Computed values

According to DFT-r2SCAN, KBO2 (R-3c) (remark: without LO-TO splitting) has a highest-frequency Γ mode without LO–TO splitting of 1548 1/cm.
According to DFT-r2SCAN, orthorhombic RbKWO4 (No. 63) has a formation energy from the elements of -2.35 eV/atom.
At the an optimally tuned hybrid with spin-orbit coupling level, rhombohedral ordered CsBr1.5Cl1.5 (No. 160) shows a theoretical band gap of 4.92 eV.
At the r2SCAN+rVV10 level, RbGaSiF6 (F-43m) shows a formation energy from the elements of -3.04 eV/atom.
At the r2SCAN+rVV10 level, NiCrO4 (Cmcm) shows a theoretical band gap of 1.56 eV.
At the r2SCAN+rVV10 level, trigonal RbZn2Cl5 (No. 157) (remark: without LO-TO splitting) shows a highest-frequency Γ mode without LO–TO splitting of 350 1/cm.
At the DFT-r2SCAN level, trigonal Cu2SnS2 (No. 164) shows a ρ_calc of 5.68 g/cm³, an energy above the convex hull of competing phases of 126 meV/atom and an E_coh per atom of 3.63 eV/atom.
According to DFT-HSE06, tetragonal NaLiS (No. 129) has a theoretical band gap of 4.20 eV.
According to r2SCAN+rVV10, tetragonal Ba2CaHg2 (No. 127) has a solar absorptivity of a planar surface of 38 %, a quasi-static Q_LSPR (−ε_1/ε_2) at 555 nm of 1.03, a R at 555 nm of 62 %, a visible light transmission (VLT) at 10 nm film thickness of 52 %, a ΔR between polarizations at 555 nm of 11 points and a ratio of the two largest principal plasma energies (smaller/larger) of 0.90.
At the the Bethe-Salpeter equation (on r2SCAN's bands) level, claudetite (As2O3) (P21/c) shows a total oscillator strength per unit volume of the lowest-energy bright exciton of 4.38 per nm³, an exciton singlet–triplet splitting of 642.7 meV, a lowest bright exciton oscillator strength for optimally polarised light of 13.1 per nm³, a Bethe-Salpeter binding energy E_b of the first singlet exciton of 0.785 eV, an energy separation from S_1 to the first bright excitonic state of 0.000 meV and an energy difference ΔE between the first non-dark singlet state and the lowest singlet state of 0.000 meV.
At the DFT-HSE06 level, monoclinic Li5InO4 (No. 10) shows a theoretical smallest direct gap of 5.25 eV.
At the the Bethe-Salpeter equation (on r2SCAN's bands) level, rhombohedral Cu2ZrCl6 (No. 148) shows a Bethe-Salpeter binding energy E_b of the first singlet exciton of 0.828 eV, an energy separation from S_1 to the first bright excitonic state of 0.000 meV, a total oscillator strength per unit volume of the lowest-energy bright exciton of 0.98 per nm³ and an exciton singlet–triplet splitting of 39.9 meV.